Calculated properties

Ni(CH2CHCH2)* dissociation to Ni* + CH2CHCH2* on the Si-terminated (111) surface of NiSi2 with a precoverage of 7.8 Si per nm², 1.15 nm² surface supercell | harmonic transition-state theory on RPBE//rev-vdW-DF2 (remark: the surface itself rearranges; the saddle has no imaginary mode on a rigid slab; DFT didn't follow the whole path) | log10 of the forward rate constant in s⁻¹ (200 °C) 3.0 | log10 of the forward rate constant in s⁻¹ (300 °C) 5.0 | log10 of the forward rate constant in s⁻¹ (400 °C) 6.4 | log10 of the backward rate constant in s⁻¹ (300 °C, per site at unit coverages) 2.8